{"formula": "Mg2BeHgZn2Te6", "sg": "C2", "xc": "DFT (PBEsol)", "longitudinal wave speed cL in a polycrystal [km/s]": 3.566, "polycrystalline transverse sound velocity [km/s]": 1.832, "elastic-constant Debye temperature TD [K]": 197.7}
{"formula": "Sr4Ir4AlGaSi2", "sg": "I4mm", "xc": "hybrid DFT (HSE06)", "longitudinal wave speed cL in a polycrystal [km/s]": 3.559, "polycrystalline transverse sound velocity [km/s]": 2.252, "elastic-constant Debye temperature TD [K]": 257.4}
{"formula": "ScTiMn4", "sg": "F-43m", "xc": "PET-OMat-S (machine-learned potential)", "longitudinal wave speed cL in a polycrystal [km/s]": 5.603, "polycrystalline transverse sound velocity [km/s]": 2.127, "elastic-constant Debye temperature TD [K]": 303.6}
{"formula": "Zr2V3Al", "sg": "R-3m", "xc": "DFT (PBEsol)", "longitudinal wave speed cL in a polycrystal [km/s]": 5.678, "polycrystalline transverse sound velocity [km/s]": 2.630, "elastic-constant Debye temperature TD [K]": 347.2}
{"formula": "CsRbKSb", "sg": "F-43m", "xc": "PET-OMat-S+D3(BJ) (machine-learned potential)", "longitudinal wave speed cL in a polycrystal [km/s]": 2.566, "polycrystalline transverse sound velocity [km/s]": 1.474, "elastic-constant Debye temperature TD [K]": 141.0}
{"formula": "Nb3MoCo2", "sg": "Fmm2", "xc": "DFT (PBEsol)", "longitudinal wave speed cL in a polycrystal [km/s]": 6.052, "polycrystalline transverse sound velocity [km/s]": 2.959, "elastic-constant Debye temperature TD [K]": 404.1}
{"formula": "Cu2Ga2Te3S", "sg": "C2", "xc": "DFT (PBEsol)", "longitudinal wave speed cL in a polycrystal [km/s]": 4.163, "polycrystalline transverse sound velocity [km/s]": 2.226, "elastic-constant Debye temperature TD [K]": 255.3}
{"formula": "Au4In7Sb", "sg": "P-43m", "xc": "DFT (PBEsol)", "longitudinal wave speed cL in a polycrystal [km/s]": 3.084, "polycrystalline transverse sound velocity [km/s]": 1.346, "elastic-constant Debye temperature TD [K]": 157.5}
{"formula": "BeCdHg2Te4", "sg": "I-4", "xc": "DFT (PBEsol)", "longitudinal wave speed cL in a polycrystal [km/s]": 3.170, "polycrystalline transverse sound velocity [km/s]": 1.619, "elastic-constant Debye temperature TD [K]": 172.5}
{"formula": "Ti3Ge", "sg": "Pm-3n", "xc": "PET-OMAD-S (machine-learned potential)", "longitudinal wave speed cL in a polycrystal [km/s]": 5.671, "polycrystalline transverse sound velocity [km/s]": 3.003, "elastic-constant Debye temperature TD [K]": 401.6}
{"formula": "YHfAg4", "sg": "Cmmm", "xc": "DFT (PBEsol)", "longitudinal wave speed cL in a polycrystal [km/s]": 4.059, "polycrystalline transverse sound velocity [km/s]": 2.018, "elastic-constant Debye temperature TD [K]": 252.0}
{"formula": "Pt6CdAg3", "sg": "Pm", "xc": "DFT (PBEsol)", "longitudinal wave speed cL in a polycrystal [km/s]": 4.173, "polycrystalline transverse sound velocity [km/s]": 1.957, "elastic-constant Debye temperature TD [K]": 262.3}
{"formula": "Ge4S7O", "sg": "P1", "xc": "DFT (PBEsol)", "longitudinal wave speed cL in a polycrystal [km/s]": 3.533, "polycrystalline transverse sound velocity [km/s]": 2.190, "elastic-constant Debye temperature TD [K]": 254.9}
{"formula": "SrCu5", "sg": "F-43m", "xc": "PET-OMAD-S (machine-learned potential)", "longitudinal wave speed cL in a polycrystal [km/s]": 3.867, "polycrystalline transverse sound velocity [km/s]": 1.544, "elastic-constant Debye temperature TD [K]": 211.5}
{"formula": "Y3ZnHgIn", "sg": "I4/mmm", "xc": "DFT (PBEsol)", "longitudinal wave speed cL in a polycrystal [km/s]": 3.803, "polycrystalline transverse sound velocity [km/s]": 1.964, "elastic-constant Debye temperature TD [K]": 226.6}
{"formula": "TaZrMo4", "sg": "F-43m", "xc": "MACE-MPA-0 (machine-learned potential)", "longitudinal wave speed cL in a polycrystal [km/s]": 5.305, "polycrystalline transverse sound velocity [km/s]": 2.517, "elastic-constant Debye temperature TD [K]": 324.2}
{"formula": "Nb3CN2", "sg": "Cm", "xc": "DFT (PBEsol)", "longitudinal wave speed cL in a polycrystal [km/s]": 8.420, "polycrystalline transverse sound velocity [km/s]": 4.870, "elastic-constant Debye temperature TD [K]": 727.2}
{"formula": "RuRh2In", "sg": "Fm-3m", "xc": "hybrid DFT (HSE06)", "remark": "doubtful: the cell is unstable against strain in DFT", "longitudinal wave speed cL in a polycrystal [km/s]": 5.016, "polycrystalline transverse sound velocity [km/s]": 2.531, "elastic-constant Debye temperature TD [K]": 336.5}
{"formula": "Ta3W2Ru", "sg": "Cmm2", "xc": "DFT (PBEsol)", "longitudinal wave speed cL in a polycrystal [km/s]": 4.775, "polycrystalline transverse sound velocity [km/s]": 2.390, "elastic-constant Debye temperature TD [K]": 315.5}
{"formula": "CaMgIn2", "sg": "Fm-3m", "xc": "SOGGA11", "longitudinal wave speed cL in a polycrystal [km/s]": 3.264, "polycrystalline transverse sound velocity [km/s]": 1.562, "elastic-constant Debye temperature TD [K]": 173.0}
{"formula": "Rb2SrOsO6", "sg": "Fm-3m", "xc": "MACE-MPA-0 (machine-learned potential)", "longitudinal wave speed cL in a polycrystal [km/s]": 4.387, "polycrystalline transverse sound velocity [km/s]": 2.347, "elastic-constant Debye temperature TD [K]": 304.9}
{"formula": "TiAg2Au", "sg": "I4/mmm", "xc": "DFT (r2SCAN)", "remark": "doubtful: it relaxed to a cell whose proportions differ from the given one's by over 8%", "longitudinal wave speed cL in a polycrystal [km/s]": 3.836, "polycrystalline transverse sound velocity [km/s]": 1.823, "elastic-constant Debye temperature TD [K]": 236.8}
{"formula": "BaAlAuGa2", "sg": "Imm2", "xc": "DFT (PBEsol)", "longitudinal wave speed cL in a polycrystal [km/s]": 3.842, "polycrystalline transverse sound velocity [km/s]": 2.127, "elastic-constant Debye temperature TD [K]": 251.9}
{"formula": "TiSiTaC3", "sg": "Imm2", "xc": "DFT (PBEsol)", "longitudinal wave speed cL in a polycrystal [km/s]": 7.897, "polycrystalline transverse sound velocity [km/s]": 4.614, "elastic-constant Debye temperature TD [K]": 711.2}